First-principles data

| crystal | space group | observed | method | formation energy per atom [eV atom⁻¹] |
|---|---|---|---|---|
| Sr3Al2O6 | I4/mmm, no. 139 | Sr3Al2O6 (Pa-3): formation enthalpy -3544.7 kJ/mol (298 K) | r²SCAN | -3.17 |
| Ge2Te3 | P-31m | - | HSEsol | -0.03 |